r²SCAN gives the MnRuO4(100) surface (I41md) (terminated by O over MnRuO2) a tensile surface stress averaged over directions of 1.1 N/m. r²SCAN predicts that the (201) surface of W2Ga5 (P4/mbm) (ending in half a plane of Ga over WGa) has a tensile surface stress averaged over directions of 3.1 N/m. r2SCAN+rVV10 predicts that the BiIn3Te2(101) surface (I4/mmm) (terminated by half a plane of In over Te, In and Bi) has a tensile surface stress averaged over directions of 0.3 N/m. r2SCAN+rVV10 gives the (111) surface of TeSe2 (C2/m) (ending in TeSe2 over TeSe2) a tensile surface stress averaged over directions of -0.3 N/m. r²SCAN gives the InAsO4·H2O(010) surface (P-1) (terminated by O over H) a tensile surface stress averaged over directions of 1.0 N/m. r²SCAN predicts that the (110) surface of Gd2MoO6 (C2/c) (ending in O over O, O, Mo, 2 O, Gd and O) has a tensile surface stress averaged over directions of 0.6 N/m. r²SCAN gives the Bi3PtO7(010) surface (C2221) (terminated by half a plane of O over 2 Bi, half a plane of O and 4 O) a tensile surface stress averaged over directions of 1.4 N/m. r²SCAN gives the (10-14) surface of RbYbO2 (R-3m) (ending in O over RbYb) a tensile surface stress averaged over directions of 1.2 N/m. r²SCAN predicts that the TaFeRu2(111) surface (Fm-3m) (terminated by half a plane of Fe over Ru) has a tensile surface stress averaged over directions of 1.9 N/m. r²SCAN predicts that the (101) surface of Ni2Pd5 (I4/mmm) (ending in half a plane of Pd over Pd and Ni) has a tensile surface stress averaged over directions of 0.9 N/m. r²SCAN predicts that the Mn2Co21B6(100) surface (Fm-3m) (terminated by half a plane of Mn over B) has a tensile surface stress averaged over directions of 1.5 N/m. r²SCAN predicts that the LaNi(110) surface (Cmcm) (terminated by La over Ni) has a tensile surface stress averaged over directions of 1.3 N/m. r²SCAN predicts that the HfZrO(010) surface (P21/c) (terminated by half a plane of O over HfZr) has a tensile surface stress averaged over directions of 0.6 N/m. r2SCAN+rVV10 predicts that the AuAlSe2(100) surface (P42/m) (terminated by half a plane of Au over Se) has a tensile surface stress averaged over directions of 0.2 N/m. r²SCAN gives the (21-30) surface of NdAuSn (P63/mmc) (ending in half a plane of Nd over AuSn) a tensile surface stress averaged over directions of 1.1 N/m. r²SCAN predicts that the Ba2CaReO6(111) surface (P-1) (terminated by half a plane of Ca over Ba) has a tensile surface stress averaged over directions of 0.7 N/m. r²SCAN gives the BaCa2V2O8(0001) surface (R-3) (terminated by Ca over 3 O) a tensile surface stress averaged over directions of -0.9 N/m. r²SCAN predicts that the TmNi4In(100) surface (F-43m) (terminated by half a plane of Tm over 2 Ni) has a tensile surface stress averaged over directions of 2.1 N/m. r²SCAN predicts that the Ti2FeSi2(20-1) surface (C2/m) (terminated by Ti over Si, Ti and Si) has a tensile surface stress averaged over directions of 1.2 N/m. r²SCAN predicts that the Sc3RhC4(110) surface (C2/m) (terminated by C over Sc, C and Rh) has a tensile surface stress averaged over directions of 1.1 N/m. r2SCAN+rVV10 predicts that the (10-10) surface of KMo3Te3 (P63/m) (ending in Te over K, Te and Mo) has a tensile surface stress averaged over directions of 0.2 N/m. r²SCAN gives the Pr5Ni6In11(100) surface (Cmmm) (terminated by 3 In over In) a tensile surface stress averaged over directions of 1.4 N/m. r²SCAN gives the MnCo2Al3(100) surface (P4/mmm) (terminated by half a plane of MnCo2 over 3 Al) a tensile surface stress averaged over directions of 1.7 N/m. r2SCAN+rVV10 gives the La3Pt3Bi4(110) surface (I-43d) (terminated by half a plane of Bi over LaPt) a tensile surface stress averaged over directions of 0.5 N/m. r²SCAN gives the NiAs-type chromium monoantimonide(0001) surface (P63/mmc) (terminated by half a plane of Sb over Cr) a tensile surface stress averaged over directions of 0.1 N/m. r2SCAN+rVV10 predicts that the Y6Se5(10-1) surface (C2/m) (terminated by Y6Se5 over Y6Se5) has a tensile surface stress averaged over directions of 1.7 N/m. r²SCAN predicts that the thallium pyrovanadate(10-11) surface (P-3m1) (terminated by 2 O over Tl) has a tensile surface stress averaged over directions of 0.4 N/m. r2SCAN+rVV10 predicts that the calcium dichloride(100) surface (P42/mnm) (terminated by Cl over Ca) has a tensile surface stress averaged over directions of 0.4 N/m. r²SCAN predicts that the L21 ScNi2Sn(110) surface (terminated by ScNi2Sn over ScNi2Sn) has a tensile surface stress averaged over directions of 2.4 N/m. r²SCAN gives the Ba2Mg3Si4(010) surface (C2/m) (terminated by Ba2Mg3Si4 over Ba2Mg3Si4) a tensile surface stress averaged over directions of 0.4 N/m. r²SCAN gives the (103) surface of CaRh2P2 (I4/mmm) (ending in Rh over P) a tensile surface stress averaged over directions of 0.3 N/m. r²SCAN predicts that the Sc5Sn3Si(0001) surface (P63/mcm) (terminated by half a plane of Sc2Si over Sc3Sn3) has a tensile surface stress averaged over directions of 0.5 N/m.